With DFT (r2SCAN), we obtain for LiScCuAl (space group F-43m, no. 216) a density of 3.934 g/cm³, a mean distance to the nearest neighbour of 2.693 Å, a lattice constant a of 6.218 Å and a mean distance from the Cu site to its 8 nearest neighbours of 2.693 Å.
With DFT (r2SCAN), we obtain for Au2CuPd2Sn (space group R3m, no. 160) an energy of formation of -0.11 eV per atom.
With r2SCAN+rVV10, we obtain for MgPb4S5 (space group R3m, no. 160) a mean electron mass of 0.93 electron masses.
With hybrid DFT (HSE06), we obtain for Sr2PdAgN (space group P4/mmm, no. 123) an elastic constant C33 of 150.7 GPa, an elastic constant C44 of 24.19 GPa, a Poisson's ratio (Hill average) of 0.283, a longitudinal speed of sound in a polycrystal of 4.102 km/s, a transverse speed of sound in a polycrystal of 2.256 km/s and an elastic Debye temperature of 264.6 K.
With TASK, we obtain for MgNaAgSnS4 (space group I-4, no. 82) (ε_[001] = +2.4%, uniaxial) a calculated band gap of 2.64 eV.
With LAK, we obtain for Cs2Li4Br3Cl3 (space group I222, no. 23) an energy of mixing from CsLi2Br3 and CsLi2Cl3 in the P-4m2 structure of 5.561 meV/atom.
Calculations on LiAlSn (space group F-43m, no. 216) (using the LiAlGe cell parameters) with MS2 yield a density of states within about 0.2 eV of the Fermi level of 0.030 states/eV per atom.
Calculations on La2AuCuGe2 (space group P-6m2, no. 187) with SOGGA yield a density of states within about 0.2 eV of the Fermi level of 0.452 states/eV per atom.
With DFT (PBEsol), we obtain for Ba3La (space group P4/mmm) a Poisson's ratio (Hill average) of 0.239, a longitudinal speed of sound in a polycrystal of 2.199 km/s, a transverse speed of sound in a polycrystal of 1.288 km/s and an elastic Debye temperature of 115.5 K.
Calculations on Li2AgAuTiS4 (space group I222, no. 23) with B1WC yield a calculated band gap of 2.22 eV.
With PET-OMAD-S (machine-learned potential), we obtain for Li4OI2 (space group I4/mmm, no. 139) a bulk modulus of 28 GPa.
With HSE06+D3(BJ), we obtain for SrCaBi4O8 (space group Cm, no. 8) (-1.2% (100) biaxial strain) a calculated smallest direct gap of 3.928 eV.
With hybrid DFT (HSE06), we obtain for HfAu2Zn (space group Fm-3m, no. 225) a calculated band gap of 0.00 eV.
Calculations on BaY3Pd (space group Pm-3m, no. 221) with DFT-LDA yield a bulk modulus of 49 GPa.
With MS2, we obtain for MoMn2Al (space group Fm-3m, no. 225) (remark: doubtful) a density of states within about 0.2 eV of the Fermi level of 0.503 states/eV per atom, a mean Fermi velocity of 3.224 10⁵ m/s, a spin polarisation near the Fermi level of 2.57 % and a largest spin moment on one atom of 3.089 μB.
Calculations on LaZn2Ga3 (space group P6/mmm, no. 191) with DFT (r2SCAN) yield an energy of formation of -0.37 eV per atom.